orthorhombic Ag14AuBi (space group Amm2, No. 38) by r2SCAN => electronic density of states N(E_F) with SO coupling 0.27 per eV per atom
Na4LiPa3Se8 (space group R-3m) by r2SCAN+rVV10 => electronic density of states N(E_F) with SO coupling 0.50 per eV per atom